| crystal | case | functional | remark | result |
|---|---|---|---|---|
| bare Mo(110) | F atom (bonded to B, and to Mo of the surface; one of 3 alike) of intact adsorbed BF3, coverage 0.89 per nm² | PBEsol ΔSCF on r²SCAN+rVV10 geometries | not checked against measurements | F 1s binding energy shift relative to F bonded to B in gas-phase BF₃ (work function of the adsorbate-free surface added) -3.94 eV |
| clean NiSi(010) (Pnma setting, b the shortest axis) | F atom (in F5W; bonded to W; F-W 1.89 Å) of reacted WF6 (split into F5W (on Si) and F (on Si)), surface coverage 0.89 nm⁻² | RPBE ΔSCF on r²SCAN+rVV10 geometries | not checked against measurements; the thin slab distorts; the surface is metastable, as it has a lower form; other products may be lower | F 1s binding energy shift relative to F bonded to W in gas-phase WF₆ (work function of the adsorbate-free surface added) -3.51 eV |
| adsorbate-free Si(100) with buckled Si-Si dimers in a p(2×2) arrangement | F atom (bonded to Si of the surface) of reacted SiMe3F (split into C3H9Si (on Si) and F (on Si)), surface coverage 0.85 nm⁻² | HSE06 ΔSCF on r²SCAN+rVV10 geometries | not checked against measurements; other products may be lower | core-level F 1s binding-energy shift (relative to F bonded to Si in gaseous SiMe3F) -1.44 eV |
| amorphous SiO₂ with 4.1 OH groups/nm² | F atom (bonded to Si of the surface) of reacted BF3 (split into BF2 (on O) and F (on Si)), surface coverage 0.69 nm⁻² | HSE06 ΔSCF on r²SCAN+rVV10 geometries | not checked against measurements; one small patch, and a learned potential made the glass; the surface is metastable, as it has a lower form; other products may be lower | EB(F 1s) − EB(F 1s, F bonded to B in BF₃ gas) -1.58 eV |
| clean Si₀.₅Ge₀.₅(100)-p(2×2) with buckled dimers | F atom (bonded to C; one of 6 alike) of intact adsorbed hexafluoroacetylacetone (enol), surface coverage 0.82 nm⁻² | PBEsol ΔSCF on r²SCAN+rVV10 geometries | not checked against measurements; one random arrangement of the alloy | F 1s CLS w.r.t. the C-bound F site of gas-phase H(hfac) (heavy-neighbour distance 1.34 Å) -1.52 eV |
| a-Al₂O₃ with F coverage of 7.2 nm⁻² | F atom (bonded to H, and to Al of the surface; donating an H bond to F) of intact adsorbed HF, surface coverage 0.90 nm⁻² | r²SCAN ΔSCF on r²SCAN+rVV10 geometries | not checked against measurements; one small patch, and a learned potential made the glass; the surface is metastable, as it has a lower form; at best metastable, as a reacted form is lower; a bond of the surface opens | EB(F 1s) − EB(F 1s, F bonded to H in HF gas) -0.09 eV; initial-state term of ΔEB(F 1s) relative to F attached to H in HF gas 1.99 eV; final-state component ΔE_final of the F 1s shift from F bonded to H in HF gas -2.08 eV |
| hydroxylated (1̄11) face of monoclinic-phase HfO₂ bearing 2.3 terminal and 2.3 bridging OH groups per square nanometer | F atom (bonded to H, and to Hf of the surface; donating an H bond to O) of intact adsorbed HF, surface coverage 0.76 nm⁻² | HSE06 ΔSCF on r²SCAN+rVV10 geometries | not checked against measurements; at best metastable, as a reacted form is lower | EB(F 1s) − EB(F 1s, F bonded to H in HF gas) -2.63 eV |
| adsorbate-free Ru(0001) | F atom (bonded to Ta, and to Ru of the surface; one of 3 alike) of intact adsorbed TaF5, surface coverage 0.99 nm⁻² | RPBE ΔSCF on r²SCAN+rVV10 geometries | not checked against measurements | F 1s BE shift (adsorbate-free surface's work function added, ref. Ta-bound F in TaF₅ gas, 1.88 Å from its non-H neighbor) -3.11 eV |